1. first transition state in the aqueous cleavage of the Si-O bond of Si(CH3)2-O in the ring Si(CH3)2O(SiH2O) (a cluster model of a low-k organosilicate) by HF with H3O⁺, 3 further explicit waters, etchant at 1 mol/L, its parts already together, associative path; at this point: Si-F forms and H transfer: ωB97M-V/SMD//B3LYP-D4 Si–O(leaving group) Wiberg bond index 0.63, charge of the central Si in Knizia's intrinsic atomic orbital scheme 1.67 e, intrinsic atomic orbital (IAO) charge of the departing oxygen -0.97 e, forming-bond Si–F Wiberg index 0.17
2. second transition state in the aqueous cleavage of the Si-O bond of Si(CH3)2-O in the ring Si(CH3)2O(SiH2O) (a cluster model of a low-k organosilicate) by H3PO4, 3 further explicit waters, etchant at 1 mol/L, associative path; at this point: 2 H transfers: ωB97M-V/SMD//B3LYP-D4 Si–O(leaving group) Wiberg bond index 0.52, charge of the central Si in Knizia's intrinsic atomic orbital scheme 1.65 e, intrinsic atomic orbital (IAO) charge of the departing oxygen -0.88 e
3. first transition state in the aqueous cleavage of the Si-O bond of SiF-O at a corner of the cube Si8O12, whose other corners bear H (a cluster model of SiO2) by HF, 3 further explicit waters, etchant at 1 mol/L, associative path; at this point: Si-F forms and 2 H transfers: ωB97M-V/SMD//B3LYP-D4 Si–O(leaving group) Wiberg bond index 0.71, charge of the central Si in Knizia's intrinsic atomic orbital scheme 1.98 e, intrinsic atomic orbital (IAO) charge of the departing oxygen -1.01 e, forming-bond Si–F Wiberg index 0.22
4. third transition state in the aqueous cleavage of the Si-O bond of Si(OH)3-OAs(OH)2 (a cluster model of arsenic-doped oxide) by HF with H3PO4, 3 further explicit waters, etchant at 1 mol/L, its parts already together, associative path; at this point: Si-O breaks: ωB97M-V/SMD//B3LYP-D4 Si–O(leaving group) Wiberg bond index 0.28, charge of the central Si in Knizia's intrinsic atomic orbital scheme 1.94 e, intrinsic atomic orbital (IAO) charge of the departing oxygen -0.79 e
5. intermediate in the aqueous cleavage of the Si-O bond of Si(CH3)(OH)2-OH (a cluster model of a low-k organosilicate) by OH⁻, 3 further explicit waters, etchant at 1 mol/L, associative path; at this point: adduct: ωB97M-V/SMD//B3LYP-D4 Si–O(leaving group) Wiberg bond index 0.65, charge of the central Si in Knizia's intrinsic atomic orbital scheme 1.77 e, intrinsic atomic orbital (IAO) charge of the departing oxygen -0.89 e
6. fourth intermediate in the aqueous cleavage of the Si-N bond of Si(NHSiH3)F2-NHSiH3 (a cluster model of silicon nitride) by HF2⁻, 3 further explicit waters, etchant at 1 mol/L, associative path; at this point: adduct: ωB97M-V/SMD//B3LYP-D4 WBI(Si–O, new bond) 0.40
7. aqueous SiF3-OAl(OH)3⁻, before any attack on the bond shown by the dash: ωB97M-V/SMD//B3LYP-D4 (remark: continuum solvation is poor at so high a charge) Si–O(leaving group) Wiberg bond index 0.91, charge of the central Si in Knizia's intrinsic atomic orbital scheme 2.12 e, intrinsic atomic orbital (IAO) charge of the departing oxygen -1.07 e, energy of the highest occupied molecular orbital -10.439 eV, LUMO eigenvalue (state may have diffuse character) 0.563 eV
8. third transition state in the aqueous cleavage of the Si-O bond of Si(OSiH3)3-OSiH3 (a cluster model of SiO2) by two HF, 3 further explicit waters, etchant at 1 mol/L, its parts already together, associative path; at this point: Si-O breaks: ωB97M-V/SMD//B3LYP-D4 Si–O(leaving group) Wiberg bond index 0.23, charge of the central Si in Knizia's intrinsic atomic orbital scheme 1.93 e, intrinsic atomic orbital (IAO) charge of the departing oxygen -0.86 e
9. fifth transition state in the aqueous cleavage of the Si-O bond of Si(NH2)2(OH)-OSiH3 (a cluster model of silicon oxynitride) by H3PO4 with H3O⁺, 3 further explicit waters, etchant at 1 mol/L, its parts already together, associative path; at this point: Si-O forms: ωB97M-V/SMD//B3LYP-D4 Si–O(leaving group) Wiberg bond index 0.65, charge of the central Si in Knizia's intrinsic atomic orbital scheme 1.84 e, intrinsic atomic orbital (IAO) charge of the departing oxygen -1.01 e, forming-bond Si–O Wiberg index 0.09
10. transition state 2 for aqueous-phase rupture of the Si–O bond by F⁻ in a SiF3-OSiH3 cluster representing SiO2, 6 further explicit waters, etchant at 1 mol/L, associative path; at this point: Si-O forms: ωB97M-V/SMD//B3LYP-D4 Si–O(leaving group) Wiberg bond index 0.65, charge of the central Si in Knizia's intrinsic atomic orbital scheme 2.03 e, intrinsic atomic orbital (IAO) charge of the departing oxygen -1.01 e, forming-bond Si–O Wiberg index 0.05
11. second intermediate in the aqueous cleavage of the Si-O bond of Si(OSiH3)2(OH)-OH (a cluster model of SiO2) by F⁻ with NH4⁺, 3 further explicit waters, etchant at 1 mol/L, its parts already together, associative path; at this point: adduct: ωB97M-V/SMD//B3LYP-D4 Si–O(leaving group) Wiberg bond index 0.73, charge of the central Si in Knizia's intrinsic atomic orbital scheme 1.92 e, intrinsic atomic orbital (IAO) charge of the departing oxygen -0.91 e, WBI(Si–F, new bond) 0.49
12. the first transition state in the aqueous cleavage of the Si-O bond of SiF3-OHf(OH)3 (a cluster model of a silicate of Hf) by HF, 3 further explicit waters, etchant at 1 mol/L, associative path; at this point: Si-F forms: ωB97M-V/SMD//B3LYP-D4 Si–O(leaving group) Wiberg bond index 0.86, charge of the central Si in Knizia's intrinsic atomic orbital scheme 2.06 e, intrinsic atomic orbital (IAO) charge of the departing oxygen -0.95 e, forming-bond Si–F Wiberg index 0.16